* Ni5Ag2 in C2/m, (1 0 0) surface, thickness t = 15.3 Å: PBE mean nearest-neighbor separation 2.470 Å, geometric slab thickness excluding atomic radii 14.17 Å, shortest interatomic contact 2.342 Å
* hexagonal perovskite cesium magnesium trichloride, (11-20) surface, thickness t = 14.9 Å: PBE mean nearest-neighbor separation 2.713 Å, geometric slab thickness excluding atomic radii 14.33 Å, shortest interatomic contact 2.450 Å